H$_{2}$ adsorbed on a (211) rhodium surface already carrying 2.2 ethylcyclopentadienyl ligands per square nanometer, surface cell area 1.78 nm² by rev-vdW-DF2 (remark: it may split as it lands; the search may have missed a lower arrangement of the layer) → d_H–H of the adsorbed species 0.76 Å